Si-for-Ru substitution in amorphous Ru$_{72}$B$_{28}$, arithmetic mean over sites by PBEsol on r2SCAN geometries (remark: the same calculation in r2SCAN missed its lab check; a learned potential made the glass; some hops end in hardly any well; other atoms move most in some hops; some hops differ from the host atom's; sites were chosen for an easy hop of the host's atom) → vacancy-hop activation energy relative to Ru self-diffusion (migration barrier difference minus binding energy) -0.12 eV
Sn on Ru's site in amorphous Ru50Zr50, mean over sites by PBEsol on r2SCAN geometries (remark: the same calculation in r2SCAN missed its lab check; a learned potential made the glass; some hops differ from the host atom's; sites were chosen for an easy hop of the host's atom) → vacancy-hop activation energy relative to Ru self-diffusion (migration barrier difference minus binding energy) -0.21 eV
Au-for-Ru substitution in amorphous Ru$_{50}$Zr$_{50}$, arithmetic mean over sites by RPBE on r2SCAN geometries (remark: the same calculation in r2SCAN missed its lab check; a learned potential made the glass; sites were chosen for an easy hop of the host's atom) → vacancy-hop activation energy relative to Ru self-diffusion (migration barrier difference minus binding energy) -0.30 eV
W on Ru's site in amorphous Ru50Ti50, mean over sites by PBEsol on r2SCAN geometries (remark: the same calculation in r2SCAN missed its lab check; a learned potential made the glass; sites were chosen for an easy hop of the host's atom) → vacancy-hop activation energy relative to Ru self-diffusion (migration barrier difference minus binding energy) 0.06 eV
Ag-for-Ru substitution in amorphous Ru$_{50}$Ti$_{50}$, arithmetic mean over sites by r²SCAN (remark: this method missed its lab check; a learned potential made the glass; only 2 sites gave a value; sites were chosen for an easy hop of the host's atom) → vacancy-hop activation energy relative to Ru self-diffusion (migration barrier difference minus binding energy) -0.45 eV